DFT results

1. Li₅MgZnAs₃ (space group Cm): r²SCAN density 3.45 g/cm³, energy above competing phases 21 meV/atom, cohesive energy 2.73 eV/atom
2. Li₂Rh₃As (space group P-3m1): r²SCAN density 8.83 g/cm³, energy above competing phases 7 meV/atom, cohesive energy 4.19 eV/atom, states at Fermi level 0.36 per eV per atom
3. SrFeO4 (space group I41/a): r²SCAN density 4.18 g/cm³, energy above competing phases 69 meV/atom, cohesive energy 4.81 eV/atom
4. monazite-type CaSO₄ (space group P2₁/c): r²SCAN density 2.94 g/cm³, energy above competing phases 30 meV/atom, cohesive energy 5.10 eV/atom; vs measured: CaSO4 (Cmcm): cohesive energy = 2887.8 kJ/mol (298 K, standard enthalpy of atomisation); CaSO4 (anhydrite, Cmcm): density = 2.98 g/cm³